Calculations on Ba3BiN in R3m (element: Ba) with PBEsol, harmonic yield a one-dimensional root mean square displacement of barium atoms at 298 K (PBEsol) of 0.163 Å.